tetragonal yttrium iron germanide (YFe2Ge2) [I4/mmm, No. 139], (103) surface, top layer Fe, then Ge | r2SCAN | perpendicular relaxation of the outermost iron atoms away from the slab's central plane: -0.46 angstrom
GdV0.5Ga0.5O3 [Pnma, No. 62], randomly substituted solid solution | r²SCAN+U | V/N: 11.4 Å^3/atom